1. (111) cubic BaCl₂ surface, 8.5-Å-thick slab: DFT-LDA ionization energy 7.2 eV